When one impact of a neutral 25 eV Ar atom on SiO2 α-quartz (0001) surface with 9.7 geminal SiOH per square nanometre after addition of 5.6 HCl per square nanometre (incident along the surface normal, aim point 0.1 Å from the topmost Si, trajectory 1.22 Å from Cl (0.6 Å above the top) and 0.10 Å from Si (1.1 Å below the top), T = 0 K) is calculated with r2SCAN molecular dynamics (remark: one trajectory, not a mean), the largest depth attained by Ar along the inward normal from the uppermost host atom (negative above it) is -0.39 Å, the distance of closest approach between the projectile and any Cl atom is 1.87 Å, the distance of closest approach between the projectile and any H atom is 1.77 Å, the distance of closest approach between the projectile and any O atom is 1.90 Å and the distance of closest approach between the projectile and any Si atom is 2.15 Å.

We ran r2SCAN molecular dynamics on one impact of a neutral 25 eV Ar atom on tungsten (110) after deposition of 14.2 O per nm² onto the bare surface (0° incidence (along the normal), aimed 0.1 Å from the top W atom, passing an O 1.2 Å above the top at 1.59 Å and another O 1.2 Å above the top at 1.61 Å, slab temperature 0 K) (remark: one trajectory, not a mean) and found that its largest depth attained by Ar along the inward normal from the uppermost host atom (negative above it) is -1.60 Å, its distance of closest approach between the projectile and any O atom is 1.93 Å, its distance of closest approach between the projectile and any W atom is 1.66 Å, its energy of the most energetic W recoil in the target is 5.94 eV and its energy of the most energetic O recoil in the target is 2.25 eV.